Relaxed structures from a DFT study of interstitial C near the interface of amorphous Al2O3 on amorphous InGaZn4O7

They can include metastable forms and reference structures, such as a clean host or a free molecule. Learned potentials proposed many of the starting structures, and made any amorphous part.

A periodic cell (Al52CGa11In11O155Zn44, charge -2), relaxed in r2SCAN:
274
Lattice="11 0 0 0 11 0 0 0 25.5228" pbc="T T T"
Zn 0.689 1.364 0.206
Zn 3.1 4.436 0.167
O 8.551 7.665 0.152
Al 10.615 4.59 0.367
Zn 5.049 8.706 0.393
Ga 6.597 0.448 0.508
Zn 2.15 7.112 0.505
Zn 10.472 7.887 0.494
O 5.59 3.893 0.564
In 7.443 5.686 0.637
O 7.065 9.69 0.582
O 3.155 8.915 0.801
O 5.916 7.182 1.338
Zn 8.618 2.189 1.478
O 2.926 5.676 1.502
O 3.93 1.788 1.591
O 10.463 1.493 1.768
O 7.731 3.798 2.14
O 10.814 4.463 2.143
O 0.845 7.602 2.113
In 7.716 8.342 2.116
O 6.855 1.238 2.151
Zn 4.5 6.455 2.43
O 8.443 6.415 2.467
In 5.659 3.032 2.551
Zn 1.28 5.683 2.67
Zn 2.399 8.909 2.7
Zn 10.711 10.844 2.785
O 1.663 10.677 2.941
Ga 3.052 0.931 2.965
O 9.529 9.279 2.966
Zn 0.324 2.739 3.162
O 4.837 4.832 3.423
In 8.893 4.75 3.641
Zn 10.566 7.719 3.634
O 3.789 7.857 3.641
O 2.173 2.426 3.737
O 6.96 9.439 3.695
O 4.393 10.909 3.741
Zn 6.333 0.383 3.808
O 1.887 5.464 4.511
Zn 5.223 8.911 4.494
O 5.329 2.388 4.56
Ga 8.677 9.96 4.631
O 10.168 3.297 4.695
O 10.296 0.127 4.776
In 3.337 3.833 4.794
Zn 5.72 5.752 4.908
O 0.987 8.418 4.88
O 9.898 6.323 4.956
Zn 2.617 7.252 5.128
O 7.668 0.391 5.322
O 7.543 4.973 5.31
Zn 1.062 10.382 5.269
Zn 4.391 0.691 5.597
O 6.381 7.385 5.622
In 0.289 4.803 5.815
Zn 9.456 1.6 5.861
Ga 8.169 6.844 5.924
O 8.959 8.653 5.907
O 2.545 0.343 6.118
In 6.459 3.254 6.241
O 4.654 4.655 6.17
O 5.018 9.809 6.216
O 1.89 3.596 6.663
In 10.834 8.034 6.665
O 3.336 7.729 6.849
Zn 6.655 10.801 6.91
Zn 1.56 1.671 7.012
O 5.485 1.455 7.126
O 8.222 2.436 7.145
Zn 5.421 8.165 7.271
Zn 3.018 9.676 7.291
O 0.612 6.228 7.449
O 0.909 9.619 7.412
O 10.747 1.507 7.574
O 8.719 6.815 7.757
Zn 4.708 5.118 8.04
Zn 2.402 6.825 8.239
O 6.272 4.022 8.287
O 6.765 9.588 8.418
Zn 9.716 2.898 8.495
Ga 2.009 3.858 8.527
Zn 4.256 1.202 8.584
O 5.611 6.761 8.58
Zn 0.097 10.879 8.624
Zn 7.008 2.288 8.778
O 2.609 2.151 8.94
Zn 7.324 5.625 8.855
Zn 10.27 5.732 8.916
O 3.903 10.316 8.94
In 8.387 8.491 9.109
O 3.138 5.137 9.187
O 0.433 4.024 9.428
O 8.826 4.477 9.362
O 9.556 10.14 9.679
O 2.403 7.736 9.884
O 5.702 1.391 9.973
O 8.592 2.043 10.071
Zn 5.722 10.231 10.067
O 10.456 7.148 10.253
O 1.187 10.992 10.265
O 7.55 7.106 10.445
Zn 5.552 7.305 10.421
In 2.866 9.634 10.671
Ga 8.591 0.368 10.801
In 2.161 1.727 10.993
Ga 8.453 3.689 11.089
Ga 1.098 7.271 11.053
Zn 3.484 5.138 11.218
O 4.78 8.866 11.272
O 7.201 10.37 11.344
Ga 5.449 2.489 11.398
O 6.638 3.915 11.375
Zn 0.423 4.425 11.366
Zn 10.81 9.99 11.377
O 3.758 3.223 11.641
Zn 9.007 6.96 11.721
O 3.474 0.332 11.838
O 9.621 4.954 11.856
O 4.953 6.155 11.971
O 1.198 8.82 12.045
O 1.713 5.793 12.078
O 9.792 0.413 12.19
O 0.733 2.685 12.177
O 9.397 8.643 12.671
Zn 6.501 5.329 12.764
O 8.471 2.654 12.9
Zn 4.732 7.859 12.983
Zn 7.743 9.585 13.01
O 5.654 1.621 13.142
Ga 10.19 1.98 13.111
Al 4.123 0.566 13.427
O 8.011 6.242 13.636
Zn 0.021 8.602 13.676
Zn 9.683 5.309 13.794
Zn 4.284 3.316 13.932
O 3.013 7.561 13.893
Al 2.004 6.103 14.014
Ga 7.111 2.441 14.11
Zn 1.564 2.718 14.146
O 6.332 8.327 14.115
O 2.712 4.462 14.243
O 3.197 1.701 14.304
O 6.172 4.085 14.319
O 0.231 6.702 14.26
O 4.226 10.014 14.337
O 0.186 1.285 14.438
O 10.56 3.776 14.402
O 7.216 10.628 14.609
O 1.235 9.656 14.817
Al 2.855 8.961 14.935
Al 7.572 7.33 14.974
Al 5.781 9.77 15.248
Al 0.364 0.016 15.547
O 7.78 1.893 15.769
O 9.018 7.858 15.873
Al 8.119 0.189 15.976
Al 5.883 4.779 16.033
O 4.356 5.724 15.993
O 1.853 6.055 16.015
O 9.714 10.449 15.963
O 4.583 3.269 16.146
Al 10.764 3.8 16.117
Al 2.988 4.436 16.127
Al 0.214 6.738 16.081
O 6.852 6.37 16.248
O 1.497 3.268 16.265
O 5.328 0.178 16.549
O 10.108 5.45 16.603
O 3.176 8.491 16.593
O 6.313 8.9 16.702
O 7.38 4.156 16.96
Al 9.732 8.994 16.973
O 0.927 0.515 17.058
Al 4.824 1.799 17.084
O 0.338 8.239 17.073
O 9.844 2.869 17.225
Al 3.464 6.522 17.366
Al 1.619 1.993 17.522
Al 7.944 2.548 17.517
Al 8.5 5.411 17.496
O 7.727 10.993 17.722
Al 6.398 7.471 17.797
Al 1.929 8.738 17.845
O 3.284 1.527 17.935
O 3.059 4.751 17.906
Al 6.058 10.255 17.979
O 6.152 2.332 18.202
O 4.989 6.583 18.416
O 7.748 6.608 18.583
O 2.389 7.242 18.597
O 9.491 9.447 18.676
O 1.077 2.941 18.912
O 2.227 10.092 18.91
O 8.777 1.895 19.075
Al 10.175 3.082 19.072
O 9.14 4.578 19.051
O 6 8.828 19.085
Al 8.926 0.137 19.233
O 5.09 0.132 19.344
Al 3.336 0.403 19.322
Al 2.489 4.209 19.45
Al 5.692 3.071 19.722
O 3.878 3.066 20.029
O 6.425 4.663 20.037
O 1.099 5.316 20.026
Al 5.171 5.914 20.041
Al 8.191 5.633 20.129
Al 10.032 8.521 20.063
O 0.753 8.452 20.189
O 10.701 0.258 20.276
Al 2.024 6.983 20.308
O 9.374 6.995 20.431
Al 1.222 10.179 20.512
O 3.523 5.589 20.552
Al 5.049 8.618 20.561
O 7.759 10.81 20.56
Al 6.105 0.33 20.894
O 2.507 0.451 20.917
O 10.483 3.041 20.91
O 3.324 8.319 20.951
O 5.798 2.038 21.157
O 5.862 7.119 21.163
Al 0.554 4.358 21.363
O 9.514 9.168 21.64
Al 10.719 1.445 21.656
O 5.31 9.951 21.663
Al 4.082 2.604 21.794
O 2.185 3.748 21.968
O 8.421 5.543 21.987
O 1.825 6.655 22.107
Al 9.055 7.295 22.166
Al 8.409 10.449 22.233
Al 3.267 5.344 22.439
O 0.937 10.109 22.447
O 9.254 1.058 22.538
O 4.681 4.129 22.532
Al 2.989 8.048 22.735
Al 2.313 0.368 22.799
O 1.003 1.704 22.906
O 10.836 4.754 22.947
O 6.836 0.289 22.978
O 3.926 1.229 22.95
O 7.645 7.861 23.006
O 7.715 3.313 23.128
O 4.209 6.796 23.108
Al 5.98 7.142 23.075
Al 9.022 4.553 23.289
O 10.457 7.483 23.26
Al 10.619 9.3 23.435
O 3.311 9.762 23.43
Al 5.099 10.415 23.408
Al 7.915 1.619 23.541
Al 6.126 4.091 23.53
Al 1.53 3.333 23.716
Al 0.85 6.381 23.675
O 8.95 9.898 23.906
O 2.223 5.117 24.006
O 6.489 5.707 24.103
O 5.783 8.758 24.095
O 1.962 7.847 24.234
Al 7.704 8.812 24.571
O 2.938 2.868 24.744
Al 2.142 9.588 24.97
O 5.017 0.098 25.121
O 2.238 0.411 25.054
C 5.458 3.039 25.099
O 0.383 3.2 25.131
O 9.032 4.694 25.077
O 0.314 9.507 25.133
Al 3.891 1.505 25.31
O 7.909 1.518 25.271
O 0.322 6.139 25.429

A periodic cell (Al52CGa11In11O155Zn44, charge -2), relaxed in r2SCAN:
274
Lattice="11 0 0 0 11 0 0 0 25.5228" pbc="T T T"
Zn 3.479 4.329 0.095
O 8.513 7.762 0.14
O 5.451 3.887 0.155
Ga 6.462 0.523 0.433
Al 10.633 4.578 0.446
Zn 5.01 8.625 0.364
Zn 2.148 7.026 0.463
Zn 10.451 7.862 0.531
O 7.014 9.803 0.524
In 7.529 5.822 0.718
O 3.13 8.946 0.741
O 2.96 5.609 1.422
O 5.957 7.25 1.402
O 3.771 1.808 1.522
Zn 8.642 2.339 1.681
O 6.756 1.418 1.968
O 7.687 4.031 2.137
O 0.877 7.606 2.093
In 7.732 8.504 2.116
O 10.799 4.555 2.227
O 10.33 1.665 2.291
In 5.646 3.247 2.285
Zn 4.437 6.534 2.398
O 8.621 6.617 2.513
Zn 1.359 5.688 2.658
Zn 2.356 8.934 2.652
Zn 10.72 10.943 2.859
Ga 3.026 0.987 3.007
O 9.551 9.368 2.986
O 1.676 10.697 3.024
Zn 0.377 2.828 3.329
O 4.833 4.911 3.352
Zn 10.536 7.743 3.582
O 3.797 7.955 3.603
O 6.962 9.646 3.642
O 4.425 0.036 3.744
In 8.963 4.864 3.666
Zn 6.355 0.659 3.79
O 2.227 2.47 3.837
O 5.545 2.517 4.364
Zn 5.255 9.031 4.425
O 1.957 5.516 4.508
Ga 8.682 10.051 4.651
O 10.197 3.435 4.84
In 3.415 3.892 4.773
Zn 5.769 5.801 4.833
O 10.318 0.122 4.919
O 0.987 8.433 4.86
O 9.951 6.407 5.019
Zn 2.649 7.332 5.105
Zn 1.101 10.383 5.237
O 7.686 0.501 5.32
O 7.582 5.065 5.298
O 6.386 7.456 5.542
Zn 4.364 0.668 5.609
In 0.372 4.897 5.841
Zn 9.497 1.641 5.905
Ga 8.163 6.912 5.922
O 8.919 8.719 5.916
O 4.731 4.699 6.122
O 2.529 0.339 6.157
In 6.519 3.285 6.179
O 5.041 9.838 6.195
In 10.813 8.065 6.627
O 1.931 3.646 6.686
O 3.35 7.755 6.847
Zn 6.662 10.864 6.881
O 5.442 1.525 7.032
Zn 1.572 1.722 6.994
O 8.245 2.477 7.17
Zn 5.418 8.191 7.214
Zn 2.989 9.683 7.33
O 0.624 6.277 7.475
O 0.922 9.569 7.481
O 10.785 1.542 7.623
O 8.732 6.859 7.752
Zn 4.742 5.162 7.996
O 6.304 4.067 8.248
Zn 2.411 6.86 8.244
O 6.781 9.671 8.404
Zn 9.754 2.925 8.529
Ga 2.045 3.88 8.548
O 5.646 6.812 8.544
Zn 4.283 1.235 8.55
Zn 0.122 10.887 8.627
Zn 7.045 2.36 8.782
Zn 7.356 5.655 8.834
Zn 10.295 5.767 8.937
O 3.918 10.351 8.938
O 2.64 2.175 8.96
In 8.373 8.537 9.079
O 3.189 5.162 9.174
O 0.467 4.061 9.445
O 8.851 4.505 9.375
O 9.572 10.152 9.686
O 5.732 1.426 9.936
O 2.457 7.728 9.914
O 8.623 2.066 10.093
Zn 5.737 10.262 10.055
O 10.502 7.153 10.287
O 1.204 10.994 10.28
O 7.575 7.138 10.43
Zn 5.573 7.326 10.397
In 2.889 9.647 10.668
Ga 8.608 0.38 10.8
In 2.181 1.73 10.998
Ga 8.477 3.707 11.103
Ga 1.143 7.271 11.076
Zn 3.521 5.149 11.193
O 4.805 8.881 11.266
Ga 5.472 2.482 11.393
O 6.659 3.911 11.38
Zn 0.446 4.429 11.385
Zn 10.824 9.974 11.374
O 7.206 10.4 11.35
O 3.79 3.236 11.663
Zn 9.029 6.97 11.706
O 3.512 0.344 11.83
O 9.644 4.965 11.87
O 4.982 6.168 11.953
O 1.751 5.785 12.098
O 1.225 8.824 12.064
O 9.801 0.396 12.2
O 0.743 2.677 12.184
O 9.411 8.633 12.691
Zn 6.51 5.326 12.764
O 8.495 2.662 12.925
Zn 4.739 7.864 12.965
Zn 7.756 9.586 13
O 5.672 1.611 13.14
Ga 10.202 1.96 13.11
Al 4.137 0.561 13.43
O 8.016 6.226 13.647
Zn 0.041 8.586 13.685
Zn 9.694 5.311 13.806
Zn 4.284 3.311 13.89
O 3.042 7.542 13.919
Al 2.035 6.083 14.02
Ga 7.12 2.432 14.117
O 6.335 8.317 14.109
Zn 1.565 2.716 14.15
O 3.198 1.698 14.29
O 6.168 4.072 14.318
O 2.727 4.446 14.272
O 0.276 6.691 14.294
O 4.231 10.009 14.344
O 10.601 3.796 14.414
O 0.179 1.291 14.467
O 7.22 10.616 14.613
O 1.251 9.649 14.827
Al 7.563 7.317 14.974
Al 2.868 8.948 14.953
Al 5.787 9.753 15.241
Al 0.379 0.007 15.556
O 7.787 1.876 15.781
O 9.004 7.841 15.871
Al 8.129 0.171 15.976
Al 5.89 4.745 16.035
O 4.366 5.685 16.029
O 9.728 10.438 15.972
Al 10.781 3.793 16.127
O 1.887 6.014 16.077
Al 0.256 6.703 16.108
O 4.599 3.233 16.159
Al 3.018 4.38 16.152
O 1.509 3.246 16.292
O 6.847 6.351 16.254
O 5.306 0.173 16.567
O 10.12 5.441 16.629
O 3.183 8.463 16.611
O 6.3 8.878 16.694
O 7.394 4.137 16.948
Al 9.743 8.964 16.953
O 0.96 0.484 17.071
Al 4.835 1.793 17.139
O 0.352 8.217 17.072
O 9.867 2.848 17.23
Al 3.446 6.467 17.384
Al 1.627 1.971 17.538
Al 7.946 2.534 17.523
Al 8.488 5.411 17.491
O 7.709 10.957 17.711
Al 6.363 7.444 17.791
Al 1.942 8.704 17.86
O 3.287 1.549 17.997
O 3.102 4.67 17.958
Al 6.03 10.239 17.966
O 6.171 2.335 18.242
O 4.967 6.543 18.453
O 7.71 6.58 18.597
O 2.364 7.182 18.608
O 9.475 9.388 18.649
O 2.257 10.048 18.937
O 1.1 2.899 18.951
O 9.123 4.548 19.044
O 8.784 1.847 19.065
Al 10.174 3.06 19.057
O 5.9 8.812 19.05
Al 8.896 0.076 19.207
O 5.078 0.181 19.361
Al 3.307 0.418 19.382
Al 2.52 4.142 19.496
Al 5.808 2.976 19.841
Al 9.986 8.466 20.043
O 6.455 4.617 20.082
O 1.116 5.251 20.058
Al 8.164 5.581 20.135
Al 5.177 5.833 20.054
O 10.641 0.205 20.236
O 4.016 2.915 20.221
O 0.711 8.402 20.162
Al 1.953 6.943 20.31
O 9.34 6.941 20.436
Al 4.959 8.517 20.506
Al 1.156 10.143 20.48
O 7.727 10.605 20.487
O 3.561 5.436 20.621
Al 6.096 0.175 20.865
O 2.337 0.462 20.902
O 10.46 3.035 20.886
O 3.252 8.204 20.932
O 6.365 1.958 21.176
O 5.828 7.074 21.155
Al 0.529 4.319 21.4
Al 10.62 1.421 21.581
O 9.529 9.116 21.634
O 5.167 9.852 21.585
Al 3.801 2.712 22.002
O 2.172 3.659 22.02
O 8.411 5.497 22.02
O 1.8 6.573 22.116
Al 9.015 7.253 22.163
Al 8.371 10.373 22.195
O 9.033 1.117 22.271
O 0.881 10.052 22.427
Al 3.279 5.355 22.51
O 3.918 1.112 22.716
Al 7.448 1.789 22.66
Al 2.948 8.015 22.719
O 6.713 0.149 22.812
Al 2.225 0.31 22.788
O 4.667 4.078 22.796
O 0.822 1.677 22.946
O 7.61 7.945 22.942
O 10.815 4.675 22.994
O 4.202 6.806 23.128
Al 5.965 7.2 23.059
O 10.412 7.407 23.25
Al 4.985 10.442 23.312
O 7.456 3.397 23.358
Al 8.925 4.545 23.384
Al 10.569 9.223 23.397
O 3.26 9.708 23.389
Al 0.812 6.329 23.694
Al 1.506 3.379 23.827
O 8.946 9.92 23.854
Al 5.965 4.241 24.013
O 2.242 5.097 24.048
O 5.738 8.82 24.087
O 6.526 5.88 24.184
O 1.923 7.799 24.209
Al 7.661 8.888 24.54
O 3.016 2.772 24.56
O 2.057 0.335 24.842
O 7.872 1.253 24.759
Zn 10.871 1.327 24.867
Al 2.05 9.522 24.918
O 4.927 0.364 24.972
O 9.041 4.716 25.141
O 0.243 9.423 25.094
O 0.454 3.223 25.241
Al 3.452 1.319 25.382
C 8.929 1.572 25.395
O 0.297 6.13 25.442

A periodic cell (Al52CGa11In11O155Zn44), relaxed in r2SCAN:
274
Lattice="11 0 0 0 11 0 0 0 25.5228" pbc="T T T"
Al 3.56 1.353 0.022
Zn 3.474 4.344 0.07
Ga 6.76 0.62 0.24
O 5.449 3.882 0.185
O 8.533 7.77 0.167
Zn 0.418 1.344 0.273
Al 10.654 4.611 0.439
Zn 2.232 7.028 0.431
Zn 5.091 8.771 0.409
Zn 10.49 7.895 0.47
O 6.971 9.79 0.541
In 7.532 5.868 0.697
O 3.185 8.89 0.78
O 2.971 5.607 1.438
O 5.999 7.259 1.432
Zn 8.612 2.518 1.611
O 3.838 1.938 1.669
O 6.791 1.43 1.979
O 10.509 1.643 2.058
O 0.883 7.638 2.095
In 7.749 8.54 2.106
O 7.675 4.13 2.18
O 10.801 4.562 2.233
In 5.632 3.212 2.282
Zn 4.459 6.54 2.372
Zn 1.358 5.741 2.626
O 8.738 6.711 2.597
Zn 2.369 8.941 2.65
Zn 10.744 10.958 2.903
O 9.538 9.439 2.984
Ga 3.033 0.995 3.061
O 1.692 10.699 3.095
Zn 0.377 2.853 3.286
O 4.853 4.916 3.346
Zn 10.476 7.743 3.532
O 3.797 7.933 3.617
Zn 6.343 0.627 3.718
In 8.968 4.923 3.695
O 6.947 9.618 3.663
O 4.424 0.021 3.771
O 2.197 2.467 3.889
O 5.474 2.523 4.399
Zn 5.242 9.013 4.438
O 1.954 5.503 4.482
Ga 8.653 10.061 4.636
In 3.439 3.893 4.723
O 10.207 3.44 4.794
Zn 5.755 5.803 4.836
O 0.935 8.408 4.848
O 10.304 0.172 4.895
O 9.963 6.375 5.093
Zn 2.618 7.338 5.088
O 7.656 0.504 5.31
O 7.572 5.074 5.315
Zn 1.065 10.352 5.282
Zn 4.367 0.652 5.628
O 6.364 7.442 5.574
In 0.392 4.887 5.81
Zn 9.465 1.621 5.932
O 8.917 8.704 5.859
Ga 8.134 6.921 5.954
O 4.69 4.707 6.119
O 2.52 0.328 6.17
In 6.485 3.279 6.178
O 5.024 9.821 6.205
In 10.774 8.009 6.613
O 1.878 3.641 6.688
O 3.306 7.748 6.835
Zn 6.651 10.845 6.875
Zn 1.563 1.706 7.004
O 5.437 1.511 7.051
O 8.23 2.496 7.15
Zn 5.402 8.199 7.243
Zn 2.961 9.666 7.335
O 0.858 9.563 7.418
O 0.605 6.234 7.467
O 10.765 1.536 7.614
O 8.753 6.922 7.768
Zn 4.723 5.158 7.997
O 6.287 4.069 8.225
Zn 2.392 6.843 8.237
O 6.77 9.644 8.389
Zn 9.74 2.904 8.545
Ga 2.021 3.868 8.548
O 5.632 6.801 8.543
Zn 4.266 1.214 8.565
Zn 0.113 10.872 8.621
Zn 7.017 2.364 8.778
O 2.609 2.154 8.92
Zn 7.338 5.653 8.854
O 3.894 10.33 8.931
Zn 10.274 5.762 8.96
O 3.161 5.157 9.152
In 8.345 8.548 9.168
O 8.83 4.495 9.35
O 0.437 4.048 9.428
O 9.569 10.157 9.664
O 5.723 1.407 9.934
O 2.4 7.738 9.882
O 8.59 2.057 10.065
Zn 5.714 10.25 10.053
O 10.466 7.165 10.279
O 1.196 10.984 10.26
O 7.553 7.097 10.436
Zn 5.547 7.301 10.402
In 2.872 9.628 10.677
Ga 8.6 0.381 10.793
In 2.172 1.713 10.988
Ga 8.448 3.691 11.099
Ga 1.11 7.275 11.073
Zn 3.494 5.126 11.212
O 6.628 3.913 11.343
O 4.791 8.864 11.255
O 7.237 10.315 11.289
Ga 5.441 2.48 11.385
Zn 0.431 4.413 11.383
Zn 10.815 9.99 11.399
O 3.745 3.206 11.572
Zn 9.006 6.954 11.736
O 3.509 0.327 11.812
O 9.627 4.945 11.846
O 4.959 6.152 11.942
O 1.727 5.776 12.059
O 1.217 8.826 12.058
O 9.792 0.422 12.18
O 0.74 2.669 12.164
O 9.416 8.646 12.662
Zn 6.487 5.311 12.759
O 8.464 2.641 12.876
Zn 4.737 7.851 12.971
Zn 7.753 9.578 12.999
O 5.659 1.608 13.118
Ga 10.192 1.982 13.124
Al 4.136 0.53 13.415
O 8.011 6.224 13.61
Zn 0.03 8.577 13.692
Zn 9.676 5.279 13.794
O 3.023 7.522 13.883
Zn 4.303 3.27 13.984
Al 2.018 6.064 14.013
Ga 7.119 2.42 14.101
Zn 1.578 2.676 14.14
O 6.342 8.305 14.099
O 2.722 4.421 14.229
O 0.24 6.657 14.239
O 3.204 1.661 14.286
O 6.181 4.066 14.312
O 4.232 9.975 14.327
O 0.205 1.24 14.418
O 10.527 3.72 14.386
O 7.214 10.615 14.593
O 1.249 9.615 14.843
Al 2.868 8.911 14.942
Al 7.572 7.3 14.963
Al 5.791 9.739 15.237
Al 0.375 10.989 15.553
O 7.794 1.871 15.754
O 9.038 7.809 15.836
Al 8.132 0.164 15.96
Al 5.892 4.748 16.035
O 4.356 5.679 16.003
O 1.846 5.995 16.012
O 9.72 10.41 15.954
O 4.587 3.23 16.129
Al 10.748 3.753 16.103
Al 2.98 4.404 16.129
Al 0.204 6.683 16.061
O 6.846 6.344 16.239
O 1.487 3.246 16.253
O 5.307 0.149 16.545
O 10.096 5.401 16.584
O 3.192 8.397 16.591
O 6.346 8.874 16.691
O 7.387 4.124 16.957
Al 9.735 8.943 16.951
O 0.917 0.512 17.064
Al 4.826 1.778 17.095
O 0.336 8.172 17.061
O 9.854 2.822 17.233
Al 3.489 6.468 17.386
Al 1.61 1.987 17.518
Al 7.943 2.508 17.517
Al 8.5 5.381 17.499
O 7.714 10.987 17.703
Al 6.39 7.438 17.793
Al 1.926 8.631 17.824
O 3.276 1.54 17.942
O 3.088 4.682 17.928
Al 6.048 10.229 17.953
O 6.149 2.326 18.203
O 5.003 6.519 18.437
O 7.746 6.582 18.584
O 2.401 7.16 18.621
O 9.452 9.379 18.647
O 2.222 10.005 18.846
O 1.099 2.922 18.927
O 8.765 1.862 19.087
Al 10.177 3.049 19.069
O 9.144 4.546 19.053
O 5.896 8.809 19.057
Al 8.905 0.088 19.217
O 5.059 0.157 19.319
Al 3.293 0.351 19.259
Al 2.507 4.163 19.471
Al 5.779 3.03 19.765
Al 9.961 8.453 20.048
O 6.459 4.645 20.077
O 1.125 5.26 20.08
Al 8.177 5.572 20.142
Al 5.183 5.871 20.069
O 0.692 8.375 20.126
O 10.641 0.21 20.217
O 4.006 2.995 20.176
Al 1.972 6.948 20.327
Al 1.139 10.115 20.399
O 9.319 6.934 20.472
Al 4.969 8.566 20.544
O 7.707 10.641 20.498
O 3.561 5.5 20.634
Al 6.066 0.21 20.813
O 2.36 0.428 20.773
O 10.499 3.019 20.901
O 3.244 8.285 20.966
O 6.333 1.996 21.093
O 5.818 7.11 21.178
Al 0.547 4.318 21.418
Al 10.676 1.405 21.61
O 9.509 9.13 21.632
O 5.194 9.913 21.628
Al 3.823 2.762 21.955
O 2.201 3.689 22.035
O 8.42 5.45 22.043
O 1.807 6.605 22.142
O 9.047 1.152 22.241
Al 9.013 7.232 22.198
Al 8.37 10.42 22.204
O 0.904 10.043 22.347
Al 7.457 1.872 22.482
Al 3.281 5.387 22.526
Al 2.275 0.315 22.571
O 3.931 1.15 22.645
O 4.687 4.093 22.807
Al 2.931 8.084 22.751
O 6.751 0.275 22.881
O 0.971 1.627 22.903
O 10.832 4.66 23.022
O 7.608 7.874 22.998
Al 5.944 7.208 23.088
O 4.182 6.853 23.152
O 10.426 7.424 23.267
O 7.492 3.333 23.443
Al 8.962 4.518 23.408
Al 10.579 9.257 23.367
Al 5.009 10.55 23.354
O 3.203 9.863 23.472
Al 0.832 6.343 23.704
Al 1.526 3.292 23.825
O 8.913 9.887 23.834
Al 5.973 4.216 24.043
O 2.26 5.082 24.068
O 5.731 8.868 24.072
O 6.492 5.869 24.224
O 1.932 7.853 24.236
Al 7.652 8.874 24.541
O 3.022 2.718 24.626
O 9.596 1.055 24.901
O 5 0.429 25.027
Al 2.067 9.591 25.019
O 0.253 9.482 25.07
O 9.054 4.769 25.163
O 0.477 3.238 25.272
O 2.092 0.348 25.475
C 8.621 1.495 25.479
O 0.334 6.153 25.459
